| crystal | space group | method | result |
|---|---|---|---|
| CsCl-type GaRu | - | r²SCAN, for the best-conducting or the mean polarisation | lowest plasmon energy (best-conducting or mean polarization) 1.95 eV |
| La2NSeF | I-4m2, no. 119 | r2SCAN | high-frequency dielectric constant 6.32; lowest Γ-point optical vibrational wavenumber 60 cm^-1; highest phonon frequency at Γ with the non-analytical term correction 550 cm^-1 |